DFT results

r2SCAN gives Se1 Sn4 Te7 in P3m1, #156 a density of states within about 0.4 eV of the Fermi level of 0.501 states/eV per atom. optB88-vdW gives Hf1 N2 W1 in P-6m2, #187 (+3% (0001) biaxial strain) a volume of 11.2 Å³/atom. PBE+D3 predicts that S3 Se1 Sn2 in Ima2, #46 (biaxially strained by +2% in the (001) plane, cell otherwise fixed) has a mean electron mass of 0.40 m_e. PBE+D3(BJ) predicts that Ga2SeS in P3m1 (P3m1 order with 33% unlike pairs) has a volume of 23.1 Å³/atom. PET-OMAD-S (machine-learned potential) gives Al1 Ga5 In2 N8 in P3m1, #156 (-0.8% (0001) biaxial strain) an energy relative to the unstrained cell of 1.696 meV/atom and a mean in-plane stress, positive in tension of -2.814 GPa. PBE predicts that Co1 P1 V2 in I-4, #82 has a volume of 12.1 Å³/atom. GFN1-xTB (tight binding) gives Ge1 Si1 in R-3m, #166 (biaxially strained by +3% in the (10-10) plane, cell otherwise fixed) an energy relative to the unstrained cell of 21.34 meV/atom and a mean in-plane stress, positive in tension of 4.484 GPa. PBE gives Ag1 Ta3 W4 in Pm, #6 (5 GPa) a volume of 16.7 Å³/atom.